DFT results

crystal; space group; system; theory; surface energy per unit area [J/m^2]
Ti₂Al₅Ge; Cmmm; (010) surface plane; r2SCAN meta-GGA; 1.63
Ni3ZnC; Pm-3m; (111) surface, no spin; r2SCAN meta-GGA; 2.02